DFT results

A tungsten-on-tin substitution in A15 Mo₃Sn (1 in 8) was studied in optB88-vdW, where its density of states within about 0.4 eV of the Fermi energy equals 0.670 states/eV per atom.

hexagonal Ta₂MoN₃ in #189 was studied in PET-OMAD-S (machine-learned potential), where its elastic constant C44 equals 174.7 GPa, its νH equals 0.278, its vL (polycrystal) equals 6.512 km/s, its polycrystalline transverse sound velocity equals 3.612 km/s and its Debye temperature from elastic constants equals 538.3 K.